Simulation summary

Within r2SCAN meta-GGA, a pair made of Sc substituting for Ga and a N-site vacancy in gallium mononitride (N↑ − N↓ equivalent to 0 μB at q = +1 and 1 μB at q = 0) (remark: such energies were too low in their lab check) is found to have a vertical photoionisation energy for electron release from charge state 0 of 0.92 eV and a vertical transition energy for radiative hole capture, initial charge state 0 of 1.44 eV.

Within DD-PBE0 on r2SCAN+rVV10 geometries, the rutile polymorph of TiO2 ((110)-oriented film under -1% biaxial strain, space group Imma) (remark: not checked against measurements) is found to have a computed E_gap of 3.06 eV.

solid B3N3H3Br3 (SMILES BrB1NB(Br)NB(Br)N1) (molecular solid, orthorhombic Pnma, 4 formula units per unit cell) was studied in rev-vdW-DF2 (remark: this method missed its lab check on differences between like compounds; this functional's sublimation energies depend on the pseudopotentials), where its magnitude of the static lattice energy (vibrations neglected) equals 94.7 kJ/mol, its molar enthalpy of sublimation at T = 298 K equals 91.1 kJ/mol, its energy cost of breaking up the lattice into free molecules without geometry relaxation equals 96.1 kJ/mol and its ΔE_intra (crystal conformation → relaxed gas-phase conformation) equals -1.3 kJ/mol.

Within r2SCAN meta-GGA, an O atom (bonded to 2 In and 1 Ga; 3.97 Å from the defect) at an O vacancy holding two H (charge +2; as one H on metal and a hydroxyl; the missing O was bonded to 2 In and 1 Ga; nearest metals Ga at 1.9 Å, In at 2.3 Å, In at 2.3 Å, Ga at 3.6 Å and In at 3.7 Å) in a-InGaO (In:Ga = 1:1) (remark: not checked against measurements; a learned potential made the glass; without the cell's charged background, about 0.2 eV higher per unit of positive charge; with the core hole its sign may differ) is found to have an initial-state O 1s core-level binding energy shift relative to the O average in the defect-free film of -0.63 eV and a defect-induced initial-state shift in the O 1s binding energy of the same atom of 0.07 eV.

Within PBEsol on rescaled r2SCAN geometries, a suspended (100)-oriented film, 0.5 nm in thickness, of elemental tantalum in Im-3m (3-monolayer film, J ∥ [001], 300 K) (remark: not checked against measurements) is found to have a width-normalized ballistic conductance of 7.08 G₀/nm, a Sharvin conductance per unit cross section GSh/A of 1.11 ×10¹⁵ S/m², a Sharvin conductance per unit area relative to the bulk value of 0.602 and an electrical conductivity normalized to the bulk value for the same constant relaxation time of 0.563.

Within transition-state theory on r2SCAN-D4//PBE0-D3(BJ) with Lindemann falloff, the gas-phase reaction Al(EtCp) → AlH + cyclo[C(CHCH3)CHCHCHCH] (remark: the same calculation in ωB97M-V missed its lab check on main-group rates; the saddle lies below the separated products) is found to have a decadic logarithm of the maximum rate coefficient in s⁻¹ at 300 °C in 100 Pa of N2 of -9.0.

Within r2SCAN+rVV10, the reaction AsH3(g) → AsH2* + H* (dissociative adsorption) at neighbouring atoms of two dimers in one row (bare Si and bare Si) on 2×1-reconstructed Si(001), otherwise H-terminated (cell cross-section 2.36 nm² parallel to the surface) is found to have a formed As-Si bond length in the final state (FS) of 2.38 Å and a formed H-Si bond length in the final state (FS) of 1.49 Å.

Within RPBE//rev-vdW-DF2, PO on the Si-terminated PtSi(011) surface (axes b < a < c) (remark: the same calculation in rev-vdW-DF2 missed its lab check) is found to have an E_form (ref. H2O(g), PH3(g), H2(g)) of -0.66 eV.

Within ωB97M-V//ωB97X-D3(BJ), the neutral loss of CBrI2 from rearranged gaseous CClBrI2⁺ yielding Cl⁺ (remark: not checked against measurements) is found to have a dissociation energy D_0 of 6.68 eV.

Within binary-encounter-Bethe (BEB) theory on Hartree-Fock orbitals with an ωB97M-V threshold, gaseous SnMe3(O2CH) (name: (formato)trimethyltin) (remark: not checked against measurements) is found to have a σ_max (total electron-impact ionization) of 16.6 Å² and an energy of the electron-impact ionisation cross-section maximum of 78 eV.

gaseous Si(nPr)(OMe)3 (name: trimethoxy(propyl)silane) was studied in ωB97X-D3(BJ), where its energy of zero-point vibrations equals 6.102 eV.

Within HSE06+rVV10 on r2SCAN+rVV10 geometries, one Y atom on free-standing monolayer 1H-WS2 with one S vacancy in the upper face (remark: not checked against measurements) is found to have an Ea for penetration of the sheet from above, from the landing site of 7.85 eV and a penetration barrier from below, relative to the landing site of 4.83 eV.

The etch step (*O)Si(OH)3 + HCOOH(g) → *OH + Si(OCHO)(OH)3(g) (HCOOH breaking the last Si-O back bond; once the site has reacted with 2 H2O) on SiO2(101) surface in the α-cristobalite phase with a silanol number of 4.9 OH/nm² (single silanols) (computational cell spanning 1.63 nm² in the surface plane) was studied in r2SCAN+rVV10, where its equilibrium length of the product's new O-H bond equals 0.97 Å.

The band of the Hf-Cl stretch of Cl bonded to Ge and Hf (one mode per cell) at the reacting site after the step HfCl4 → HfCl3* + Cl* on bare Ge(100), with buckled dimers (p(2×2)) (1.3 nm² cell) was studied in r2SCAN+rVV10 (remark: the product may have lower forms), where its ⟨d⟩ of the stretching bonds equals 2.442 Å, its axial component of the bond's Cartesian interatomic force constant equals 8.5 eV/Å² and its contrib. of named motion to band equals 78 %.

Within scalar-relativistic PBE0, an isolated pair of neutral Te and Re atoms (lowest electronic state found, relative to the separate atoms) (remark: not checked against measurements) is found to have an E_int at R = 0.9 Å of 481.6 eV and an E_int at R = 1 Å of 307.0 eV.

Within r2SCAN+rVV10, a freestanding (001)-oriented HfO2 thin film 6 cation layers thick, cut from the ferroelectric orthorhombic Pca2_1 phase (bulk polarization along c, 1×2 supercell (52 Å²) containing 1 Be in place of Hf in the central layers and 1 O vacancy, with 2 OH⁻ bound to the positive termination and as many H⁺ to the negative) (remark: not checked against measurements; the doped film is only metastable) is found to have a solution energy (taking up wurtzite BeO and giving off monoclinic HfO2) of 2.240 eV per Be.